Simulation summary

DFT (PBE) run on VMo3N4 (No. 164), Ti_V center, 1 out of 4 finished: density of states within about 0.4 eV of the Fermi level = 0.433 states/eV per atom